First-principles data

Compound & Symmetry & Theory & Remark & Formation energy [eV/atom] \\
\hline
AgAlFBr$_3$ & P1 & BLYP & doubtful: it includes the strain energy of another functional's geometry & -1.48 \\
Zn5Se4Te & Immm & PET-OMat-S (machine-learned potential) & - & -0.35 \\